Li8TaNb7O24 (R3) by r²SCAN → net spin moment 0.00 μ_B/atom